DFT results

- CaScBi in I4/mmm, tetragonal: r²SCAN+rVV10 volumetric mass density 5.69 g/cm3, energy relative to competing phases -4 meV per atom, cohesive energy 3.83 eV/atom, electronic density of states at the Fermi level N(E_F) 0.46 per eV per atom
- Mn(BF4)F in Pnma, orthorhombic: r²SCAN+U volumetric mass density 2.92 g/cm3, energy relative to competing phases 15 meV per atom
- Sc4Ag3Zn in P4/mmm: r2SCAN meta-GGA volumetric mass density 6.04 g/cm3, energy relative to competing phases 0 meV per atom, cohesive energy 3.58 eV/atom, electronic density of states at the Fermi level N(E_F) 0.66 per eV per atom
- U2Pt2Sn in P42/mnm, tetragonal: r2SCAN meta-GGA volumetric mass density 14.50 g/cm3, energy relative to competing phases -31 meV per atom, cohesive energy 5.94 eV/atom, electronic density of states at the Fermi level N(E_F) 0.77 per eV per atom
- LuPdGa2 in Cmcm, orthorhombic: r2SCAN meta-GGA volumetric mass density 9.91 g/cm3, energy relative to competing phases -33 meV per atom, cohesive energy 4.34 eV/atom, electronic density of states at the Fermi level N(E_F) 0.34 per eV per atom
- Ge2Te3 in P-31m, trigonal: r²SCANh volumetric mass density 5.72 g/cm3, energy relative to competing phases 39 meV per atom
- spinel ZnGa2O4: r²SCAN+U volumetric mass density 6.18 g/cm3, energy relative to competing phases -54 meV per atom [measured: density 6.15 g/cm³]
- MoCrC in P21/c, monoclinic: r2SCAN meta-GGA volumetric mass density 7.68 g/cm3, energy relative to competing phases 66 meV per atom, cohesive energy 5.62 eV/atom, electronic density of states at the Fermi level N(E_F) 0.64 per eV per atom
- Cu2MnSnTe4 in I-42m, tetragonal: r2SCAN meta-GGA volumetric mass density 5.73 g/cm3, energy relative to competing phases 18 meV per atom, cohesive energy 3.19 eV/atom
- Mg6ZnMnO8 in P4/mmm, tetragonal: HSE06 hybrid DFT volumetric mass density 4.27 g/cm3, energy relative to competing phases 32 meV per atom
- Ba3Au4Ge4 in Immm, orthorhombic: r2SCAN meta-GGA volumetric mass density 8.78 g/cm3, energy relative to competing phases 21 meV per atom, cohesive energy 3.85 eV/atom, electronic density of states at the Fermi level N(E_F) 0.50 per eV per atom
- Mg3Ga in Pm-3m, cubic: r2SCAN meta-GGA volumetric mass density 2.95 g/cm3, energy relative to competing phases 45 meV per atom, cohesive energy 2.07 eV/atom, electronic density of states at the Fermi level N(E_F) 0.37 per eV per atom
- Ni3B in Pnma, orthorhombic: r²SCAN+rVV10 volumetric mass density 8.55 g/cm3, energy relative to competing phases -14 meV per atom, cohesive energy 5.50 eV/atom, electronic density of states at the Fermi level N(E_F) 0.65 per eV per atom [measured: density 8.17 g/cm³ (298 K)]
- Hf4N3 in R3m, rhombohedral: OFR2 volumetric mass density 13.65 g/cm3, electronic density of states at the Fermi level N(E_F) 0.49 per eV per atom
- Tb2SnTe in I41/amd, tetragonal: HSE06 hybrid DFT volumetric mass density 7.83 g/cm3, energy relative to competing phases -2 meV per atom
- Pb2Se5 in P1, triclinic: r²SCAN+rVV10 volumetric mass density 6.95 g/cm3, energy relative to competing phases 88 meV per atom, cohesive energy 3.11 eV/atom
- Sr3AgZr4(AsO4)8 in P1, triclinic: r²SCANh volumetric mass density 4.32 g/cm3, energy relative to competing phases 38 meV per atom
- CaTiSe2 in R-3m, rhombohedral: r2SCAN meta-GGA volumetric mass density 4.55 g/cm3, energy relative to competing phases 104 meV per atom, cohesive energy 4.65 eV/atom
- Ca2Ga3Si in Pmm2: r2SCAN meta-GGA volumetric mass density 3.96 g/cm3, energy relative to competing phases 1 meV per atom, cohesive energy 3.47 eV/atom, electronic density of states at the Fermi level N(E_F) 0.25 per eV per atom
- Zr2V2C3 in Pm, monoclinic: r2SCAN meta-GGA volumetric mass density 6.18 g/cm3, energy relative to competing phases 181 meV per atom, cohesive energy 6.86 eV/atom, electronic density of states at the Fermi level N(E_F) 0.36 per eV per atom
- CuCdVO4 in Cmcm, orthorhombic: r²SCAN+rVV10 volumetric mass density 5.61 g/cm3, energy relative to competing phases 25 meV per atom, cohesive energy 4.93 eV/atom
- ReFe15Pt40 in P1, triclinic: r2SCAN meta-GGA volumetric mass density 17.82 g/cm3, energy relative to competing phases 81 meV per atom, cohesive energy 5.66 eV/atom, electronic density of states at the Fermi level N(E_F) 0.66 per eV per atom
- TaRh5Ga4 in P4/mmm: r2SCAN meta-GGA volumetric mass density 11.63 g/cm3, energy relative to competing phases 16 meV per atom, cohesive energy 5.36 eV/atom, electronic density of states at the Fermi level N(E_F) 0.33 per eV per atom
- CoNi4 in R-3m, rhombohedral: r2SCAN meta-GGA volumetric mass density 9.24 g/cm3, energy relative to competing phases 14 meV per atom, cohesive energy 4.66 eV/atom, electronic density of states at the Fermi level N(E_F) 1.17 per eV per atom
- NbB3 in C2/c: r2SCAN meta-GGA volumetric mass density 6.02 g/cm3, energy relative to competing phases 94 meV per atom, cohesive energy 6.77 eV/atom, electronic density of states at the Fermi level N(E_F) 0.21 per eV per atom
- Tl2Cu2SnS4 in Ibam, orthorhombic: r2SCAN meta-GGA volumetric mass density 6.31 g/cm3, energy relative to competing phases 35 meV per atom, cohesive energy 3.40 eV/atom
- NiAl15Ge16O48 in C2, monoclinic: r2SCAN meta-GGA volumetric mass density 4.26 g/cm3, energy relative to competing phases 49 meV per atom, cohesive energy 5.60 eV/atom
- PbBi16Mg7O48 in Fmmm: r²SCANh volumetric mass density 8.07 g/cm3, energy relative to competing phases 30 meV per atom
- TbDy2Pd in Pnma, orthorhombic: r2SCAN meta-GGA volumetric mass density 8.91 g/cm3, energy relative to competing phases -1 meV per atom, electronic density of states at the Fermi level N(E_F) 0.95 per eV per atom
- Ba2Mn2Bi2O in P63/mmc, hexagonal: r2SCAN meta-GGA volumetric mass density 6.72 g/cm3, energy relative to competing phases -40 meV per atom, cohesive energy 3.82 eV/atom
- Ti2CoSi2 in C2/m, monoclinic: r2SCAN meta-GGA volumetric mass density 5.08 g/cm3, energy relative to competing phases 23 meV per atom, cohesive energy 5.44 eV/atom, electronic density of states at the Fermi level N(E_F) 0.47 per eV per atom
- Pb2PrSbO6 in R-3: HSE06 hybrid DFT volumetric mass density 8.29 g/cm3, energy relative to competing phases 65 meV per atom